Simulation summary

Formula  Case  Theory  Remark  Result
CF3CHO adsorbed on Rh(100)  -  rev-vdW-DF2  this method missed its lab check  adsorption energy E_ads (negative = bound) -1.52 eV; ΔE_f [H₂O(g)/CH₄(g)/HF(g)/H₂(g) reference] 3.28 eV
MoBr4 adsorbed on Mo(110) precovered with 10.7 NH per nm²  1.12 nm² cell  RPBE//rev-vdW-DF2  the same calculation in rev-vdW-DF2 missed its lab check on clean surfaces; an adsorbed state may be short-lived  adsorption energy E_ads (negative = bound) -0.72 eV
N2 adsorbed on Al-terminated D023-ZrAl3(110)  -  RPBE//rev-vdW-DF2  the same calculation in rev-vdW-DF2 missed its lab check  adsorption energy E_ads (negative = bound) 0.07 eV; formation energy ΔE_f with respect to gaseous NH₃ and H₂ 1.68 eV
SiH₃Cl on the Ni-terminated (100) surface of δ-Ni₂Si (axes b < a < c) bearing 13.4 Si atoms per nm²  1.05 nm² cell  rev-vdW-DF2  this method missed its lab check on clean surfaces  adsorption energy E_ads (negative = bound) -0.39 eV
Al(CH₃)₂Cl adsorbed on the CH₃-precovered (7.5 nm⁻²), Al/Ni-terminated NiAl(110) surface  0.94 nm² cell  rev-vdW-DF2  this method missed its lab check on clean surfaces; an adsorbed state may be short-lived; the layer has a lower arrangement that the search missed  adsorption energy E_ads (negative = bound) -0.55 eV
adsorbed PH₃ on fluorinated bixbyite-phase In₂O₃(111) with an F density of 10.1 nm⁻²  coverage 0.56 per nm², intact  r²SCAN+rVV10  not checked against measurements; electrons probably enter the slab's conduction band, so it's sensitive to the cell and method; a lower structure may have been missed; one of several forms of this termination  adsorption energy (negative if bound) -0.37 eV
SiF₄ on the bare GaAs(110) surface  coverage 0.74 per nm², intact  rev-vdW-DF2//r²SCAN+rVV10  the same calculation in r2SCAN+rVV10 missed its lab check  adsorption energy (negative if bound) -0.26 eV
adsorbed CO₂ on tetragonal WSi₂(112) (Si termination, 12.9 O/nm² preadsorbed)  1.24 nm² cell  r²SCAN+rVV10//rev-vdW-DF2  the same calculation in rev-vdW-DF2 missed its lab check on clean surfaces; the surface itself rearranges; the layer rearranges into a higher form than its reference, and a lower one may exist; may include a further rebuilding of the surface  adsorption energy E_ads (negative = bound) -1.21 eV; adsorption energy difference from the bare surface (positive if weaker) -0.09 eV
HBr adsorbed on bare InAs(110)  coverage 0.64 per nm², intact  rev-vdW-DF2//r²SCAN+rVV10  the same calculation in r2SCAN+rVV10 missed its lab check; at best metastable, as a reacted form is lower in r2SCAN+rVV10  adsorption energy (negative if bound) -0.31 eV
SiI3CH3 adsorbed on Si/Ti-terminated Ti5Si3(0001)  -  r²SCAN+rVV10//rev-vdW-DF2  the same calculation in rev-vdW-DF2 missed its lab check; run without spin, with rev-vdW-DF2's change with spin added; the program warned about an electronic state; some starts fell apart, so it may be short-lived  adsorption energy E_ads (negative = bound) -1.80 eV; ΔE_f [CH₄(g)/SiH₄(g)/HI(g)/H₂(g) reference] -3.83 eV
C(CH₃)CH₂CH₂CH₂CH ring adsorbed on Ir(100)  -  r²SCAN+rVV10//rev-vdW-DF2  the same calculation in rev-vdW-DF2 missed its lab check  adsorption energy E_ads (negative = bound) -2.13 eV; formation energy ΔE_f with respect to gaseous CH₄ and H₂ 3.82 eV
SiMe3(NMe2) adsorbed on diamond(111), with one H on each top C atom  coverage 1.14 per nm², intact  ωB97M-V//r²SCAN+rVV10  not checked against measurements  adsorption energy (negative if bound) -0.62 eV
adsorbed SiCl₄ on dmap-precovered (1.9 nm⁻²) Ni/Si-terminated NiSi(111)  1.54 nm² cell, dmap: 1-dimethylamino-2-propoxide  RPBE//rev-vdW-DF2  the same calculation in rev-vdW-DF2 missed its lab check on clean surfaces; the layer has a lower arrangement that the search missed  adsorption energy E_ads (negative = bound) 0.35 eV
atomic Cl adsorbed on Al-terminated Al3Ti(110) precovered with 10.7 C per nm²  1.4 nm² cell  rev-vdW-DF2  this method missed its lab check on clean surfaces; the surface itself rearranges; the layer rearranges into a lower form than its reference; the layer has a lower arrangement that the search missed; may include a further rebuilding of the surface  adsorption energy E_ads (negative = bound) -4.76 eV
CO on the bare GaSb(110) surface  coverage 0.63 per nm², intact  r²SCAN+rVV10  this method missed its lab check  adsorption energy (negative if bound) -0.52 eV
OH on a GaN(0001) slab with 75% as many F as top Ga atoms  coverage 0.95 per nm², intact  RPBE-D3//r²SCAN+rVV10  not checked against measurements; a self-trapped state could be lower; the gap nearly closes, so it's sensitive to the cell and method; the slab has an unscreened polarization field; a bond of the surface opens  adsorption energy (negative if bound) -1.83 eV